Calculated properties

Calculations on the (113) tetragonal O$_{6}$RuSr$_{2}$Ti surface [No. 123] with r2SCAN meta-GGA yield a work function of 4.54 eV. With r2SCAN meta-GGA, we obtain for the (001) monoclinic Au$_{5}$Cu$_{2}$ surface [No. 15] a work function of 4.99 eV. With r2SCAN meta-GGA, we obtain for the (201) orthorhombic Co$_{2}$Ni$_{3}$Th surface [No. 65] a work function of 3.98 eV. Calculations on the (10$\bar{1}$4) rhombohedral InScTe$_{2}$ surface [No. 166] with r²SCAN+rVV10 yield a work function of 3.57 eV. With r2SCAN meta-GGA, we obtain for the (001) tetragonal Al$_{2}$Ga$_{2}$Mn$_{3}$ surface [No. 139] a work function of 4.53 eV. Calculations on the (10$\bar{1}$4) trigonal Co$_{3}$Ge$_{2}$Mn surface [No. 164] with r2SCAN meta-GGA yield a work function of 4.63 eV. Calculations on the (110) tetragonal SV$_{3}$ surface [No. 133] with r2SCAN meta-GGA yield a work function of 3.31 eV. With r2SCAN meta-GGA, we obtain for the (001) C54 Al$_{2}$Ru surface a work function of 4.55 eV. Calculations on the (110) tetragonal AlTi$_{2}$Zn surface [No. 123] with r2SCAN meta-GGA yield a work function of 3.96 eV. Calculations on the (010) orthorhombic LiPtZn$_{3}$ surface [No. 63] with r2SCAN meta-GGA yield a work function of 3.88 eV. With r2SCAN meta-GGA, we obtain for the (010) surface of FePt5 [Cmmm] a work function of 5.36 eV. With r2SCAN meta-GGA, we obtain for the (170) orthorhombic Ge$_{2}$MgRh surface [No. 63] a work function of 3.96 eV.